DFT results

* InGaS2 (R3m), sheet, 2 layers: HSE06@PBE (remark: doubtful) electron affinity 4.53 eV
* rock salt barium monotelluride (Fm-3m), (110) surface, thickness t = 12.5 Å: PBE surface energy per unit area 0.51 J m⁻²
* zinc blende SiGe, (110) surface, slab thickness 15.7 Å, H-passivated: LDA ionization potential 4.26 eV
* CuAl2-type chromium diantimonide, (101) surface, thickness t = 8.5 Å: PBEsol mean NN distance 2.705 Å, geometric slab thickness excluding atomic radii 6.990 Å, minimum distance between any two atoms 2.674 Å
* orthorhombic LaGaO3 (Pnma), (100) surface, 8.3 Å film: PBE ionization potential 5.98 eV
* L12 TiCo3 (Pm-3m), (111) surface, 8.2 Å film: PBEsol total magnetic moment per atom 0.71 Bohr magnetons per atom
* Co3 Fe2 Pt3 (P-4m2), neutral point defect Fe_Co (next to 4 Co, 4 Fe and 4 Pt), 32-atom host supercell, chemical potentials taken from the elemental phases: PBE E_f 0.01 eV
* MgZnPI (P3m1), (11-20) surface, 6.4 Å film: PBEsol ionization potential 5.22 eV
* hexagonal molybdenum monophosphide, (11-20) surface, thickness t = 6.4 Å: PBEsol mean NN distance 2.392 Å, geometric slab thickness excluding atomic radii 5.050 Å, minimum distance between any two atoms 2.359 Å
* Al2 Cu1, film with its surfaces parallel to the (001) planes, roughly 13 Å in thickness, a {111} face of the cubic parent, outermost copper substituted with rhodium: r²SCAN electron work function 4.46 eV
* Al2 As1 Ga1 P2 (P3m1), (11-20) surface, thickness t = 5.9 Å: PBEsol electron affinity 5.17 eV
* Pd1 Pt1 Si2 (P2_1/m): PET-OMAD-S (machine-learned potential) bulk modulus 171 GPa
* O4 Si1 Sn1 (Pnc2): PBE+D3 (remark: doubtful: it includes the strain energy of another functional's geometry) E_form -1.91 eV atom⁻¹
* Ge1 O8 Si1 Ti2 (Immm), neutral point defect V_O (next to 1 Ge, 1 Si and 1 Ti), 36 atoms/cell: r²SCAN mean radial displacement of the defect's first coordination shell (positive outward) 0.010 Å, maximum change in position of a host atom 0.667 Å
* Au1 Cu1 In2 (P-3m1), (10-10) surface, thickness t = 3.6 Å: PBEsol electron work function 4.12 eV
* Al1 N3 Sc1 Y1 (P1): r²SCAN a-axis lattice constant 3.184 Å, unit-cell parameter b 5.529 Å, cell parameter along the c axis 8.405 Å